Calculated properties

Within r²SCAN, Dy2GeSe(001) surface in C2/c is found to have a work function Φ of 3.81 eV.
Na2AgAlSb2 in P-4m2 was studied in PBEsol, where its calculated bandgap equals 0.00 eV.
Within r²SCAN, SrCaVMoO6 in P21 (wavelength: 633, thickness: 10) is found to have a CIE a* of 64, a b* of -1, a C* of 64, a fraction of incident solar radiation absorbed by a flat surface of 47 %, a daylight transmittance at a film thickness of 10 nm of 98 % and a width of the energy window where the principal components of Re ε differ in sign of 0.04 eV.
Within r²SCAN, ScZrPd6(111) surface in P4/mmm is found to have a work function Φ of 4.27 eV.